Calculated properties

When a neutral O interstitial defect in AgYMg2 in #63 (32-atom cell) is calculated with r2SCAN, the density of states within about 0.4 eV of the Fermi level is 0.550 states/eV per atom.
We ran optB88-vdW on Pt incorporated on the Al sublattice in AlTi2N in #194 (25% Pt) and found that its density of states within about 0.4 eV of the Fermi level is 0.523 states/eV per atom.
When YbCu4In in F-43m is calculated with HSE06, the density of states within about 0.4 eV of the Fermi level is 0.353 states/eV per atom.
When I incorporated on the Te sublattice (site 1 of 3) in Zr5Te6 in #164 (1 in 18) is calculated with HSEsol, the density of states within about 0.4 eV of the Fermi level is 0.418 states/eV per atom.
When PtTe5 in #65 is calculated with r2SCAN+SOC (remark: doubtful), the density of states within about 0.4 eV of the Fermi level is 0.296 states/eV per atom.
We ran PBEsol on a neutral C vacancy in YbNiC2 in Amm2 (32-atom cell) (remark: 4f moments left out) and found that its density of states within about 0.4 eV of the Fermi level is 0.193 states/eV per atom, its net spin moment of the cell is 0.001 μB and its largest spin moment on one atom is 0.000 μB.
When a neutral H interstitial defect in Mo3NbTi4C4 in #160 (24-atom cell) is calculated with PBEsol, the density of states within about 0.4 eV of the Fermi level is 0.755 states/eV per atom.
When B incorporated on the P sublattice in CoNb4P in #124 (1 in 4) is calculated with r2SCAN, the density of states within about 0.4 eV of the Fermi level is 0.824 states/eV per atom.
We ran r2SCAN on a neutral missing Ga atom in GaCa5Ge2 in #140 (32-atom cell) and found that its density of states within about 0.4 eV of the Fermi level is 0.537 states/eV per atom.
When PtZrSe2Te2 in #156 is calculated with r2SCAN+SOC, the density of states within about 0.4 eV of the Fermi level is 0.203 states/eV per atom.
We ran HSEsol on B incorporated on the N sublattice (site 1 of 5) in TiHf3N4 in #12 (1 in 24) and found that its density of states within about 0.4 eV of the Fermi level is 0.281 states/eV per atom.
We ran r2SCAN on a neutral Si antisite on the Ge site (site 4 of 7) in Ge7Si4C in #8 (36-atom cell) and found that its density of states within about 0.4 eV of the Fermi level is 0.066 states/eV per atom.
When Zn8MoTa3 in #156 is calculated with LDA, the density of states within about 0.4 eV of the Fermi level is 0.412 states/eV per atom.
When Ga incorporated on the vanadium sublattice in rutile VO2 (1 in 8) is calculated with MGGAC, the density of states within about 0.4 eV of the Fermi level is 0.315 states/eV per atom, the spin polarisation near the Fermi level is 99.70 %, the net spin moment of the cell is 6.005 μB and the largest spin moment on one atom is 1.316 μB.
When Li2ZrCoCu2Al3 in Amm2 is calculated with PBEsol, the density of states within about 0.4 eV of the Fermi level is 0.554 states/eV per atom.
When a neutral H interstitial defect in Ga4ZnIr in #140 (24-atom cell) is calculated with HSE06, the density of states within about 0.4 eV of the Fermi level is 0.295 states/eV per atom.